DFT results

m-hafnium dioxide, La_{Hf}–V_{O} center, O site (3 × Hf, 2.04–2.14 Å), q = -1
functional: r2SCAN
remark: the vacancy's electrons may be shared out unevenly
Bader charge of one O atom 3.0 Å from the defect center: -1.32 e
Bader charge of one O atom 3.1 Å from the defect center: -1.32 e
⟨q_Bader⟩ over 3 O atoms at 3.3 Å from the defect centre: -1.36 e
Bader charge of one O atom 3.4 Å from the defect center: -1.37 e
Bader charge of one O atom 3.9 Å from the defect center: -1.36 e
Bader charge of one Hf atom 4.0 Å from the defect center: 2.64 e